Ra4Nb3VO12 [Im-3m] by r2SCAN meta-GGA → Curie temperature 242 K, TMF 304 K, asymptotic Curie temperature 304 K
CsMo6Se7 [R-3] by r2SCAN meta-GGA → 14 component of the elastic stiffness tensor in Voigt notation 2.1 GPa
Rb2Fe2I7 [Cm, #8] by r²SCAN+U+rVV10 → net magnetic moment μ 0.00 μ_B/atom
Mo2SbO8 [C2/m, #12] by r²SCAN+U+rVV10 → net magnetic moment μ 0.00 μ_B/atom
Ba3PtN [P21/m] by r²SCAN+rVV10 → calculated band gap Eg 0.00 eV
V2RuPt2 [C2/m, #12] by r2SCAN meta-GGA → Pt-site Vzz -4.59 ×10²¹ V/m², (Vxx − Vyy)/Vzz at the Pt site 0.41
CaMn5O7 [P21/m, #11] by r²SCAN+U → G 55.0 GPa, elastic modulus 144 GPa, Poisson's ratio ν 0.31, crystal density 4.86 g/cm3, K 126 GPa, universal anisotropy index (5G_V/GR + KV/KR − 6) 0.26
Nb4AlC3 MAX phase, electrons by HSE06+SOC → (S²σ/τ)_max at T = 300 K 5.0 ×10¹⁰ W/(m K² s), (S²σ/τ)_max at T = 600 K 18 ×10¹⁰ W/(m K² s), (S²σ/τ)_max at T = 900 K 33 ×10¹⁰ W/(m K² s)
gamma-calcium orthogermanate, O_{i} center by r²SCAN with HSE06 band edges → ε(2+/+) − Ev 0.10 eV
BaPdScS3 [Cmcm, #63] by r2SCAN meta-GGA → 44 component of the elastic stiffness tensor in Voigt notation 18.8 GPa
Rb2Na2HgAs2 [R-3m, #166] by r²SCAN+rVV10 shifted to the HSE06 gap → α at 589 nm (direct transitions only) 4.6 per μm
Sr3Au2Zn4 [C2/m], 197Au Mössbauer spectrum by r2SCAN meta-GGA → quadrupole splitting ΔEQ of Au 2.87 mm/s, Au-site Vzz 26.9 ×10²¹ V/m², (Vxx − Vyy)/Vzz at the Au site 0.17